Within r²SCAN, intermetallic Pt12Sn3Bi in No. 123 is found to have a density of states at the Fermi level with spin-orbit coupling of 0.29 per eV per atom.
intermetallic Ta4Nb4Tc in No. 139 was studied in r²SCAN, where its ρλ figure of merit along the worst transport axis equals 10.2 ×10⁻¹⁶ Ω m².
Within r²SCAN, CrFe in Cmme is found to have a chromium 3d occupation number per atom of 5.2, an occupied Cr 3d band center relative to the Fermi level of -2.33 eV, an iron 3d occupation number per atom of 6.8 and an occupied Fe 3d band center relative to the Fermi level of -2.60 eV.
Mg2MnP2O8 in No. 14 was studied in r2SCAN+U, where its 44 component of the elastic stiffness tensor in Voigt notation equals 52.1 GPa, its 55 component of the elastic stiffness tensor in Voigt notation equals 31.9 GPa, its 66 component of the elastic stiffness tensor in Voigt notation equals 37.3 GPa, its 15 component of the elastic stiffness tensor in Voigt notation equals -4.2 GPa, its 25 component of the elastic stiffness tensor in Voigt notation equals -5.1 GPa and its 35 component of the elastic stiffness tensor in Voigt notation equals -16.1 GPa.